## lanthanum monoxide (I-43m)
r²SCAN+rVV10 results
magnitude of the O quadrupole coupling constant: 1.26 MHz
highest pure quadrupole resonance frequency of oxygen: 0.378 MHz

## BaSr4Ag (P21/m)
DFT (r2SCAN) results
V/N: 51.3 Å³ per atom

## AgMnCaP (P4/nmm)
DFT (r2SCAN) results
first-neighbor distance r(Mn–P): 2.42 Å
smallest silver–silver separation d_min: 2.74 Å
first-neighbor distance r(Ca–P): 3.03 Å

## HoNaCl4 (P2/c)
r²SCAN+rVV10 results
electron m* at 4° relative to the c axis: 1.1 mₑ
electron effective mass along b: 2.1 mₑ
conduction-band effective mass 4° off the bc-plane normal: 3.2 mₑ

## Mn2CrO5 (P2/c)
hybrid DFT (HSE06) results
max abs(m) in Mn atomic spheres: 3.29 μB
max abs(m) in Cr atomic spheres: 2.43 μB

## V5CAs3 (P6_3/mcm)
DFT (r2SCAN) results
logarithmic derivative of the magnetic moment with respect to volume: 10.1
hydrostatic bulk modulus: 151 GPa

## Sr2Pt4AgSn3 (P-4m2)
DFT (r2SCAN) results
crystal density: 10.3 g/cm3

## ThLi2P2 (P-3m1)
DFT (r2SCAN) results
first-neighbor distance r(Li–P): 2.59 Å
first-neighbor distance r(Th–P): 2.91 Å

## CaSrCs2I6 (Fm-3m)
r²SCAN+rVV10 results
conduction-band density-of-states effective mass: 1.4 mₑ
effective DOS N_c (T = 300 K): 4.1e+19 cm⁻³
energy separation between the two lowest conduction bands: 0.00 eV
effective mass (holes): 1.4 mₑ
hole density-of-states effective mass: 5.7 mₑ
effective density of states in the valence band at 300 K: 3.4e+20 cm⁻³

## Co3Sr3N5 (P-1)
DFT (r2SCAN) results
logarithmic derivative of the magnetic moment with respect to volume: 0.75
hydrostatic bulk modulus: 108 GPa

## Rh4Co3O12 (Im-3)
r²SCAN+U results
calculated bandgap: 0.00 eV

## Sr2ClF3 (P-3m1)
DFT (r2SCAN) results
CBM effective mass: 0.51 mₑ